Simulation summary

[r2SCAN+rVV10] La3Sn (P63/mmc): principal EFG component V_zz at La = -4.96 10²¹ V/m², asymmetry parameter of the electric field gradient at the lanthanum site = 0.94, highest zero-field ¹³⁹La quadrupole resonance frequency = 4.79 MHz
[r2SCAN+rVV10] LaRh2Ge2 (I4/mmm, No. 139): principal EFG component V_zz at La = -6.44 10²¹ V/m², asymmetry parameter of the electric field gradient at the lanthanum site = 0.00, highest zero-field ¹³⁹La quadrupole resonance frequency = 6.87 MHz
[r2SCAN+rVV10] CaLaCo4B4 (P4/mmm, No. 123): principal EFG component V_zz at La = -25.50 10²¹ V/m², asymmetry parameter of the electric field gradient at the lanthanum site = 0.00, highest zero-field ¹³⁹La quadrupole resonance frequency = 27.21 MHz, quadrupole coupling constant C_Q of ¹³⁹La = 127.0 MHz